First-principles data

RPBE//r2SCAN+rVV10 predicts that the reaction O-Y(MeCp)2* + H2O → O-Y(MeCp)(OH)* + MeCpH (co-reactant's ligand exchange; following O-H* + Y(MeCp)3 → O-Y(MeCp)2* + MeCpH; the grafted Y is bonded to one O and one OH of the surface) on (101) face of α-cristobalite (SiO2) bearing 4.9 single silanols (≡Si–OH) per square nanometre (1.63 nm² surface cell) (remark: r2SCAN+rVV10 missed its lab check on barriers) has an activation barrier (from the adsorbed state) of 0.87 eV, a transition-state energy (relative to the separated reactants) of 0.10 eV and a reverse barrier (from the adsorbed products) of 0.36 eV.